formula; space group; system; method; remark; result
(010) facet of beta-phase Ga2O3 hydroxylated to 5.8 terminal and 5.8 bridging OH sites per nm²; -; "band of the bend of OH bonded to two Ga (mixed with the bend of OH bonded to Ga; the 5th highest in wavenumber of 6 such; 5 modes per cell), 1.4 nm² cell"; rev-vdW-DF2; not checked against measurements; IR band intensity per simulation cell (electric field along the surface normal) 32 km/mol
Mo (molybdenum); Im-3m, #229; kink site on a step edge running along [1-11] on the (110) face, unreconstructed, from the vicinal (13 11 -4) surface with kinks 9.0 Å apart and terraces 9.2 Å wide; PBEsol; -; "decrease in kink formation energy upon structural relaxation 164 meV; number of missing neighbors within 3.25 Å per kink, in excess of those of the straight step 1.33"
interstitial H in amorphous InGaZnO4 of low density (5.53 g/cm³); -; 168-atom sample no. 8, Fermi level at the conduction band minimum, against ½H2; HSE06; "a learned potential made the glass; not checked against measurements"; "formation energy E^f[X^q] of the lowest-energy site, q = +1 -1.03 eV; formation energy of the charge -1 defect at its most stable site, with only hydrides counted in the -1 state 0.42 eV"
baddeleyite-type hafnium(IV) oxide; -; complex of a hydrogen interstitial defect and a nitrogen interstitial defect, charge +1, spin 1/2, about C1 symmetry, nucleus: O with 3 Hf at 2.05 to 2.16 Å, 2.4 Å from the atom with the most spin; HSE06; this charge is never the stable one; atomic p spin population ρp (PAW sphere) 0.082 electrons
diamond cubic Si; Fd-3m; Ag on Si's site next to interstitial H, charge +1, spin 1/2, about C1 symmetry, nucleus: Si with 4 Si at 2.35 to 2.36 Å, 3.75 Å from the atom with the most spin; HSE06; -; "site spin magnetisation (Voronoi-cell integration) 0.035 electrons; s-orbital spin population in the atom's PAW sphere 0.002 electrons; atomic p spin population ρp (PAW sphere) 0.014 electrons; d-orbital spin population in the atom's PAW sphere 0.001 electrons"
2H-moly disulfide; -; rhodium replacing molybdenum; DD-RSH-CAM; -; "nearest-neighbor Rh-S distance (charge state -2) 2.28 Å; off-centre displacement of the Rh atom at charge -2 0.59 Å"
a-TiO2 slab with 4.1 surface OH per nm²; -; "reaction [C2H5O]* + MoO2Cl2 → Cl* + [C2H5O]MoO2Cl at a full inhibitor layer of ethanol (bound by EtOH + OH* → C2H5O* + H2O; 4.1 per nm²), 1.46 nm² cell, gas at 10 Pa"; transition-state theory on HSE06-D3(BJ)//r2SCAN+rVV10; "not checked against measurements; in the adsorbed product the ligand only bridges to the surface; no saddle was found; one patch of a glass that a learned potential made; the products lie above the transition state; with estimated vibrations"; "log10 of net reaction events per site per second at 250 °C, disregarding competing reactions 4.2; log10 of net reaction events per site per second at 400 °C, disregarding competing reactions 4.1; log10 of net reaction events per site per second at 550 °C, disregarding competing reactions 4.0"
β-trisilicon tetranitride; P63/m, #176; arsenic replacing nitrogen, 6h N site, neutral, As relaxed off the site, averaged over directions; HSE06 (partly with r2SCAN force constants) + T-matrix and Boltzmann transport; "the same calculation in r2SCAN missed its lab check; may not be converged in the phonon mesh; this method makes the pure crystal's conductivity far too high"; "phonon thermal conductivity at 300 K and a defect density of 1 × 10¹⁷ cm⁻³ 203 W/mK; lattice thermal conductivity (LTC) with 1 × 10^18 defects/cm^3 at T = 300 K 196 W/mK; lattice thermal conductivity (LTC) with 1 × 10^19 defects/cm^3 at T = 300 K 155 W/mK; lattice thermal conductivity (LTC) with 1 × 10^20 defects/cm^3 at T = 300 K 73.2 W/mK"
amorphous SiO2 with 4.1 OH per nm²; -; "reaction O-H* + Hf(MeCp)2Me(OMe) → O-Hf(MeCp)2Me* + MeOH (Hf(MeCp)2Me(OMe) = methoxo(methyl)bis(methylcyclopentadienyl)hafnium) at a full inhibitor layer of (dimethylamino)trimethylsilane (bound by SiMe3(NMe2) + H* → SiC3H9* + C2H7N; 2.8 per nm²), 1.45 nm² cell"; ωB97M-V//r2SCAN+rVV10; "not checked against measurements; a spectator ligand has slipped on or left its metal; one patch of a glass that a learned potential made; the slab has a lower form"; reaction energy from the separated reactants to the adsorbed products 1.98 eV
Ru(tmm)(CO) adsorbed on Ru(10-11); -; tmm: trimethylenemethane; rev-vdW-DF2; this method missed its lab check; formation energy (reference phases: Ru(s), CH4(g), H2O(g), H2(g)) 3.60 eV
c-CHCHCHCHCHCHCHCH/Cu(111); -; -; rev-vdW-DF2; this method missed its lab check; "energy of adsorption (negative = exothermic) -1.81 eV; formation energy referenced to gas-phase CH4 and H2 8.76 eV"
Mg_In + H near the a-Al2O3/bixbyite-In2O3(001) interface; -; 3.8 Å into the bixbyite In2O3 from interface 1; HSE06; "one site in one model; the passivant doesn't stay bonded at the defect; this method missed its lab check"; +2/0 thermodynamic transition level with respect to the VBM of bixbyite In2O3 0.68 eV